DFT results

Within PBEsol, the band of the rock of CH3 bonded to Si (2 modes per cell) at the reacting site after the step O-H* + SiMe2(NMe2)2 → O-SiMe(NMe2)2* + CH4 on α-cristobalite SiO2(101) with 4.9 single silanols per nm² (1.6 nm² cell) (remark: not checked against measurements; the product may have lower forms; rough, from few k-points) is found to have an IIR per cell (in-plane, x + y) of 170 km/mol. The band of the antisymmetric N-H stretch of weakly hydrogen-bonded NH2 bonded to Si (the lower in wavenumber of 2 such; one mode per cell) at the reacting site after the step Mo(CO)6 → Mo(CO)5* + CO on (0001) surface of β-Si₃N₄ bearing 6.0 NH₂ and 6.0 NH per square nanometer (cell covering 1.5 square nanometres) was studied in PBEsol (remark: not checked against measurements; the product may have lower forms), where its infrared intensity per cell for polarization perpendicular to the surface equals 28 km/mol. The band of the scissor of SiH2 bonded to C and Si (one mode per cell) at the reacting site after the step SiH3CH3(g) → SiH2CH3* + H* (at two bonded surface atoms (bare Si and bare Si)) on Si(110) slab with H atoms on the remaining surface sites (cell covering 1.3 square nanometres) was studied in rev-vdW-DF2 (remark: not checked against measurements; the product may have lower forms), where its infrared intensity per cell for polarization perpendicular to the surface equals 0.1 km/mol.